First-principles data

Compound, Symmetry, System, Method, Surface energy [J/m2]
CrH2, I4/mmm, "(100) surface, ending in CrH2 over CrH2", DFT (r2SCAN), 1.19
chalcostibite CuSbS2, Pnma, "(001) surface, ending in CuS over S", r2SCAN+rVV10, 0.41
Ni4YB, P6/mmm, "(10-11) facet, terminated by half a layer of Y, with Ni beneath", DFT (r2SCAN), 2.16
L12 Ni3Ge, Pm-3m, "(110) surface, ending in half a plane of Ni over NiGe", DFT (r2SCAN), 2.18
ferric titanate, C2/c, "(11-2) facet, O-terminated, with O beneath", r2SCAN+U, 1.06
MgY2Si2, P4/mbm, "(110) facet, terminated by half a layer of Mg, with Y beneath", DFT (r2SCAN), 1.46
MnBa2TeO6, Fm-3m, "(100) facet, terminated by half a layer of Ba, with O beneath", r2SCAN+U, 1.24
α2-GaTi3, -, "(10-11) facet, TiGa-terminated, with 2 Ti beneath", DFT (r2SCAN), 2.19
Nb2MgO4, Pbcm, "(110) facet, Nb2O-terminated, with 3 O beneath", DFT (r2SCAN), 1.91
barium hexafluoronickelate(IV), R-3m, "(10-10) facet, terminated by F (out of 3 F), with 2 F (out of 3 F) and BaNi beneath", r2SCAN+U, 0.34
C6H5Br3Se, C2/c, "(110) facet, H-terminated, with H2Br2 beneath", r2SCAN+rVV10, 0.13
CuB4O7, Cmcm, "(100) surface, ending in O over B", DFT (r2SCAN), 0.79
InPdCa, Pnma, "(101) facet, CaPd-terminated, with Ca beneath", DFT (r2SCAN), 0.83
Na2NbO6As, C2/c, "(100) facet, terminated by half a layer of Na, with O beneath", DFT (r2SCAN), 0.51
GaMg2AgSe4, I-42m, "(101) facet, terminated by half a layer of Ag, with Se beneath", r2SCAN+rVV10, 0.64
zinc sulphide, P6_3mc, "(10-10) facet, Zn5S5-terminated, with Zn6S6 beneath", DFT (r2SCAN), 0.86